Calculated properties

We ran r2SCAN+rVV10 on intermetallic Au2Zn3 [Cmcm, orthorhombic] and found that its shear modulus is 37 GPa and its Young's modulus is 102 GPa.

When MgGa2SiAs4(102) [I-42m, tetragonal] is calculated with r2SCAN+rVV10, the surface energy is 0.84 J/m².